Computed values

Task: estimate the DFT-HSE06 result for trigonal ordered Ba₀.₅Ca₀.₅Fe₂O₄ [#162].
Answer: highest Fe on-site moment magnitude within atom-centered spheres 3.71 μ_B

Q: What does DFT-r2SCAN give for trigonal I1 Ir1 O6 Tl1 [#149]?
A: The electron effective mass for density of states calculations is 7.2 m0, the CB effective density of states at 300 K is 4.8e+20 per cm³, the ΔE to next CB (same spin) is 1.40 eV, the hole effective mass is 3.6 m0, the hole DOS mass mdh is 3.9 m0 and the valence band effective density of states Nv at 300 K is 1.9e+20 per cm³.